Computed values

Compound	Symmetry	Case	Theory	Result
TiNiGe	Pnma	-	GGA-PBEsol	longest distance from Ni to its first shell of neighbours 2.957 Å
RuCoNi	Cm	+1.2% biaxial strain in the (100) plane	GGA-PBEsol	longest distance from Ni to its first shell of neighbours 2.607 Å; strain normal to the (100) plane -1.323 %
Fe2Ni2O	Cmmm	-0.75% uniaxial strain along [001]	GGA-PBEsol	longest distance from Ni to its first shell of neighbours 1.913 Å; mean transverse strain 0.203 %
RuCoPdNi	Pmmm	+1.5% biaxial strain in the (001) plane	GGA-PBE	longest distance from Ni to its first shell of neighbours 2.709 Å; strain normal to the (001) plane -1.459 %
PdNi6In5	Imm2	+1% biaxial strain in the (001) plane	GGA-PBEsol	longest distance from Ni to its first shell of neighbours 2.719 Å; strain normal to the (001) plane -0.871 %
MnFe2Pd4Ni5	Pmm2	+1% biaxial strain in the (001) plane	GGA-PBEsol	longest distance from Ni to its first shell of neighbours 2.683 Å; strain normal to the (001) plane -1.128 %
Ru3Ni	Immm	at 3 GPa	GGA-PBEsol	longest distance from Ni to its first shell of neighbours 2.742 Å; change in volume -0.972 %
Ru5Ni3	Pmm2	-	GGA-PBEsol	longest distance from Ni to its first shell of neighbours 2.651 Å
Pt2Mo-type VNi2	-	-1.5% biaxial strain in the (010) plane	GGA-PBEsol	longest distance from Ni to its first shell of neighbours 2.507 Å; strain normal to the (010) plane 1.986 %
NiSi	Pmmn	+3.6% biaxial strain in the (010) plane	GGA-PBEsol	longest distance from Ni to its first shell of neighbours 2.430 Å; strain normal to the (010) plane -5.174 %
ordered NiGe0.5Si0.5	Pmn2_1	-	GGA-PBEsol	longest distance from Ni to its first shell of neighbours 2.840 Å
PtNiGeSi	Pmn2_1	-1.2% biaxial strain in the (001) plane	GGA-PBEsol	longest distance from Ni to its first shell of neighbours 2.967 Å; strain normal to the (001) plane 1.336 %
RuIrNiCu	Pmm2	-1.5% uniaxial strain along [100]	GGA-PBE	longest distance from Ni to its first shell of neighbours 2.684 Å
Ni2GaAs	Pmn2_1	-1% uniaxial strain along [010]	GGA-PBE	longest distance from Ni to its first shell of neighbours 2.904 Å; mean transverse strain 0.409 %
Ti2CoNi3Si6	Amm2	+1% uniaxial strain along [001]	GGA-PBEsol	longest distance from Ni to its first shell of neighbours 2.461 Å; mean transverse strain -0.388 %
CoNiCuSn	P2_1/m	+0.75% uniaxial strain along [001]	GGA-PBE	longest distance from Ni to its first shell of neighbours 2.934 Å; mean transverse strain -0.262 %